DFT results

With harmonic transition-state theory on rev-vdW-DF2, we obtain for CoH* + * → Co* + H* on Co(0001), with * a surface site (remark: this method missed its lab check on barriers; the saddle is mainly another motion than the bond's breaking) a log10 k_fwd (s⁻¹) at 200 °C of 12.5, a log10 k_fwd (s⁻¹) at 300 °C of 12.6, a log10 k_fwd (s⁻¹) at 400 °C of 12.6 and a log10 k_b (s⁻¹ per site, unit coverages) at 300 °C of 10.4.

With harmonic transition-state theory on rev-vdW-DF2, we obtain for the reaction Ru(acac)3* → Ru(acac)2* + acac* on Ru(0001) precovered with 1.3 acac per nm² (1.59 nm² cell, acac: acetylacetonate) (remark: this method missed its lab check on clean surfaces' barriers; the barrier may be too high, as the path starts above the reactants' lowest state; DFT didn't follow the whole path; may be too fast, as any rise to the separated fragments isn't counted) a log10 k_fwd (s⁻¹) at 200 °C of 4.8, a log10 k_fwd (s⁻¹) at 300 °C of 6.3 and a log10 k_fwd (s⁻¹) at 400 °C of 7.3.

Calculations on the reaction MoO2Cl* → MoOCl* + O* on Mo(111) with harmonic transition-state theory on r2SCAN+rVV10//rev-vdW-DF2 (remark: the same calculation in rev-vdW-DF2 missed its lab check on barriers) yield a log10 k_fwd (s⁻¹) at 200 °C of 2.1, a log10 k_fwd (s⁻¹) at 300 °C of 4.1, a log10 k_fwd (s⁻¹) at 400 °C of 5.5 and a log10 k_b (s⁻¹ per site, unit coverages) at 300 °C of 7.0.

With harmonic transition-state theory on optB88-vdW//rev-vdW-DF2, we obtain for the elementary step SiH3Cl* + * → SiH2Cl* + H* on TaSi2(10-12) with Si termination (remark: the same calculation in rev-vdW-DF2 missed its lab check on barriers; it probably has a faster way to split) a log10 k_fwd (s⁻¹) at 200 °C of 13.0, a log10 k_fwd (s⁻¹) at 300 °C of 13.0, a log10 k_fwd (s⁻¹) at 400 °C of 13.1, a log10 k_b (s⁻¹ per site, unit coverages) at 300 °C of 10.2 and a log10 of the reactive sticking coefficient at 300 °C of 0.0.

Calculations on splitting of CCHCHCHCO* into co-products CHCHCHC* and CO* on the (111) face of rhodium with harmonic transition-state theory on rev-vdW-DF2 (remark: this method missed its lab check on barriers) yield a log10 k_fwd (s⁻¹) at 200 °C of 6.7, a log10 k_fwd (s⁻¹) at 300 °C of 8.0, a log10 k_fwd (s⁻¹) at 400 °C of 8.8 and a log10 k_b (s⁻¹ per site, unit coverages) at 300 °C of 0.5.

With harmonic transition-state theory on optB88-vdW//rev-vdW-DF2, we obtain for the reaction Si3H8* → SiH3SiHSiH3* + H* on Ru/Si-terminated CsCl-type RuSi(110) (remark: the same calculation in rev-vdW-DF2 missed its lab check on barriers; an adsorbate has partly split; the surface itself rearranges; it probably has a faster way to split) a log10 k_fwd (s⁻¹) at 200 °C of 6.2, a log10 k_fwd (s⁻¹) at 300 °C of 7.2 and a log10 k_fwd (s⁻¹) at 400 °C of 8.0.

With harmonic transition-state theory on r2SCAN+rVV10//rev-vdW-DF2, we obtain for the reaction TiHF3* + H* → TiF3* + H2* on Al-terminated γ-TiAl(110) (remark: the same calculation in rev-vdW-DF2 missed its lab check on barriers; the saddle is only one stage's, and another may be higher; DFT didn't follow the whole path; the slab's lower magnetic state isn't used) a log10 of the forward rate constant in site⁻¹ s⁻¹ at 200 °C and unit coverages of -1.1, a log10 of the forward rate constant in site⁻¹ s⁻¹ at 300 °C and unit coverages of 1.5 and a log10 of the forward rate constant in site⁻¹ s⁻¹ at 400 °C and unit coverages of 3.3.

Calculations on Ni(tmeda)Cl2* + AlI2* → Ni(tmeda)Cl* + AlClI2* on the Al/Ni-terminated NiAl(110) surface (tmeda: tetramethylethylenediamine) with harmonic transition-state theory on optB88-vdW//rev-vdW-DF2 (remark: the same calculation in rev-vdW-DF2 missed its lab check on barriers; further bonds break past the saddle) yield a log10 of the forward rate constant in site⁻¹ s⁻¹ at 200 °C and unit coverages of 13.0, a log10 of the forward rate constant in site⁻¹ s⁻¹ at 300 °C and unit coverages of 13.0 and a log10 of the forward rate constant in site⁻¹ s⁻¹ at 400 °C and unit coverages of 13.0.

With harmonic transition-state theory on optB88-vdW//rev-vdW-DF2, we obtain for the surface reaction AlH3Cl* + TiCl3* ⟶ TiHCl3* + AlH2Cl* on the Al-terminated Al3Ti(110) slab (remark: the same calculation in rev-vdW-DF2 missed its lab check on barriers; the saddle is only one stage's, and another may be higher; DFT didn't follow the whole path) a log10 of the forward rate constant in site⁻¹ s⁻¹ at 200 °C and unit coverages of 7.0, a log10 of the forward rate constant in site⁻¹ s⁻¹ at 300 °C and unit coverages of 8.0, a log10 of the forward rate constant in site⁻¹ s⁻¹ at 400 °C and unit coverages of 8.7 and a log10 k_b (s⁻¹ per site, unit coverages) at 300 °C of 4.4.

Calculations on the reaction TiCl4* + Si* → TiCl3* + SiCl* on Si-terminated C54-TiSi2(111) with harmonic transition-state theory on optB88-vdW//rev-vdW-DF2 (remark: the same calculation in rev-vdW-DF2 missed its lab check on barriers; the surface itself rearranges) yield a log10 of the forward rate constant in site⁻¹ s⁻¹ at 200 °C and unit coverages of 6.3, a log10 of the forward rate constant in site⁻¹ s⁻¹ at 300 °C and unit coverages of 7.4 and a log10 of the forward rate constant in site⁻¹ s⁻¹ at 400 °C and unit coverages of 8.1.

Calculations on the elementary step SiBr2Cl2* + * → SiBr2Cl* + Cl* on Mo5Si3(110) with Si termination with harmonic transition-state theory on RPBE//rev-vdW-DF2 (remark: the reactant is unbound in this method, so this means little) yield a log10 k_fwd (s⁻¹) at 200 °C of 4.5, a log10 k_fwd (s⁻¹) at 300 °C of 5.9 and a log10 k_fwd (s⁻¹) at 400 °C of 6.9.

With harmonic transition-state theory on RPBE//rev-vdW-DF2, we obtain for the elementary step Al(CH3)ClF* + * → Al(CH3)Cl* + F* on Al3Ta(110) with Al termination a log10 k_fwd (s⁻¹) at 200 °C of 6.7, a log10 k_fwd (s⁻¹) at 300 °C of 7.9, a log10 k_fwd (s⁻¹) at 400 °C of 8.7, a log10 k_b (s⁻¹ per site, unit coverages) at 300 °C of 13.0 and a log10 of the reactive sticking coefficient at 300 °C of 0.0.

Calculations on the reaction CHC* → CH* + C* on Ir(111) with harmonic transition-state theory on RPBE//rev-vdW-DF2 yield a log10 k_fwd (s⁻¹) at 200 °C of 4.8, a log10 k_fwd (s⁻¹) at 300 °C of 6.1, a log10 k_fwd (s⁻¹) at 400 °C of 7.1 and a log10 k_b (s⁻¹ per site, unit coverages) at 300 °C of 0.7.

With harmonic transition-state theory on r2SCAN+rVV10//rev-vdW-DF2, we obtain for the reaction cyclo[C(CH2CH3)(SiH3)CHCHCHCH]* → cyclo[C(CH2CH3)(SiH2)CHCHCHCH]* + H* on Ni/Si-terminated NiSi(010) (axes b < a < c) (remark: the same calculation in rev-vdW-DF2 missed its lab check on barriers) a log10 k_fwd (s⁻¹) at 200 °C of 12.4, a log10 k_fwd (s⁻¹) at 300 °C of 12.5, a log10 k_fwd (s⁻¹) at 400 °C of 12.6, a log10 k_b (s⁻¹ per site, unit coverages) at 300 °C of 7.6 and a log10 of the reactive sticking coefficient at 300 °C of 0.0.

With harmonic transition-state theory on optB88-vdW//rev-vdW-DF2, we obtain for the reaction SiN(C(CH3)(NCH3))(CH3)* → Me-amd* + Si* on Si-terminated MnP-type RhSi(011) (axes b < a < c) (Me-amd: N,N'-dimethylacetamidinate) (remark: the same calculation in rev-vdW-DF2 missed its lab check on barriers) a log10 k_fwd (s⁻¹) at 200 °C of 3.7, a log10 k_fwd (s⁻¹) at 300 °C of 5.2, a log10 k_fwd (s⁻¹) at 400 °C of 6.2 and a log10 k_b (s⁻¹ per site, unit coverages) at 300 °C of 6.0.

With harmonic transition-state theory on r2SCAN+rVV10//rev-vdW-DF2, we obtain for the reaction W(N(CH3)2)* + H* → W* + HN(CH3)2* on Si-terminated tetragonal WSi2(112) (remark: the same calculation in rev-vdW-DF2 missed its lab check on barriers; only an estimate, as no saddle converged) a log10 of the forward rate constant in site⁻¹ s⁻¹ at 200 °C and unit coverages of -9.3, a log10 of the forward rate constant in site⁻¹ s⁻¹ at 300 °C and unit coverages of -5.5, a log10 of the forward rate constant in site⁻¹ s⁻¹ at 400 °C and unit coverages of -2.8 and a log10 k_b (s⁻¹ per site, unit coverages) at 300 °C of 6.9.

With harmonic transition-state theory on r2SCAN+rVV10//rev-vdW-DF2, we obtain for the dissociation of adsorbed BBr3 into adsorbed BBr2 and Br on W(110) (remark: the same calculation in rev-vdW-DF2 missed its lab check on barriers; the saddle is mainly another motion than the bond's breaking) a log10 k_fwd (s⁻¹) at 200 °C of 11.4, a log10 k_fwd (s⁻¹) at 300 °C of 11.6, a log10 k_fwd (s⁻¹) at 400 °C of 11.7, a log10 k_b (s⁻¹ per site, unit coverages) at 300 °C of -16.9 and a log10 of the reactive sticking coefficient at 300 °C of 0.0.

With harmonic transition-state theory on rev-vdW-DF2, we obtain for the reaction Cu(iPr-amd)* → Cu(CH3CH(CH2)NC(CH3)NCH(CH3)CH3)* + H* on Al-terminated θ-CuAl2(001) precovered with 6.6 CH3 per nm² (1.83 nm² cell, iPr-amd: N,N'-diisopropylacetamidinate) (remark: this method missed its lab check on clean surfaces' barriers; the surface itself rearranges; the layer rearranges into a higher form than its reference, and a lower one may exist; may be too fast, as any rise to the separated fragments isn't counted) a log10 k_fwd (s⁻¹) at 200 °C of -4.7, a log10 k_fwd (s⁻¹) at 300 °C of -1.7, a log10 k_fwd (s⁻¹) at 400 °C of 0.4 and a log10 of the reactive uptake coefficient at 300 °C, excluding site blocking by the layer of 0.0.

With harmonic transition-state theory on optB88-vdW//rev-vdW-DF2, we obtain for the dissociation of SiI3CH3* into SiI2CH3* and I* on Si-terminated hexagonal MoSi2(10-11) (remark: the same calculation in rev-vdW-DF2 missed its lab check on barriers; the surface itself rearranges) a log10 k_fwd (s⁻¹) at 200 °C of 9.0, a log10 k_fwd (s⁻¹) at 300 °C of 9.6, a log10 k_fwd (s⁻¹) at 400 °C of 10.0, a log10 k_b (s⁻¹ per site, unit coverages) at 300 °C of -0.9 and a log10 of the reactive sticking coefficient at 300 °C of -1.0.

Calculations on the reaction Ta(N(CH3)2)(NH2)* → Ta(HN(CH3)2)(NH)* on N-terminated ε-TaN(10-11) with harmonic transition-state theory on r2SCAN+rVV10//rev-vdW-DF2 (remark: the same calculation in rev-vdW-DF2 missed its lab check on barriers) yield a log10 k_fwd (s⁻¹) at 200 °C of -2.5, a log10 k_fwd (s⁻¹) at 300 °C of 0.3, a log10 k_fwd (s⁻¹) at 400 °C of 2.3 and a log10 k_b(300 °C) in s⁻¹, backward reaction of 2.2.

Calculations on the reaction Ti(NH2)* → Ti* + NH2* on N/Ti-terminated TiN(100) with harmonic transition-state theory on rev-vdW-DF2 (remark: this method missed its lab check on barriers) yield a log10 k_fwd (s⁻¹) at 200 °C of -3.9, a log10 k_fwd (s⁻¹) at 300 °C of -1.0, a log10 k_fwd (s⁻¹) at 400 °C of 1.0 and a log10 k_b (s⁻¹ per site, unit coverages) at 300 °C of 10.6.

Calculations on the reaction SiHCl2* → SiCl2* + H* on Co/Si-terminated CoSi2(110) with harmonic transition-state theory on optB88-vdW//rev-vdW-DF2 (remark: the same calculation in rev-vdW-DF2 missed its lab check on barriers) yield a log10 k_fwd (s⁻¹) at 200 °C of 12.7, a log10 k_fwd (s⁻¹) at 300 °C of 12.8, a log10 k_fwd (s⁻¹) at 400 °C of 12.9 and a log10 k_b (s⁻¹ per site, unit coverages) at 300 °C of 12.5.

With harmonic transition-state theory on RPBE//rev-vdW-DF2, we obtain for the elementary step SiCl3CH3* + * → SiCl2CH3* + Cl* on NiSi2(111) with Si termination (remark: the reactant is unbound in this method, so this means little) a log10 k_fwd (s⁻¹) at 200 °C of 0.3, a log10 k_fwd (s⁻¹) at 300 °C of 2.4 and a log10 k_fwd (s⁻¹) at 400 °C of 3.8.

With harmonic transition-state theory on RPBE//rev-vdW-DF2, we obtain for the elementary step RuO(OH)* + * → RuO2* + H* on RuAl(100) with Al termination a log10 k_fwd (s⁻¹) at 200 °C of 2.5, a log10 k_fwd (s⁻¹) at 300 °C of 4.3, a log10 k_fwd (s⁻¹) at 400 °C of 5.6 and a log10 k_b (s⁻¹ per site, unit coverages) at 300 °C of 3.6.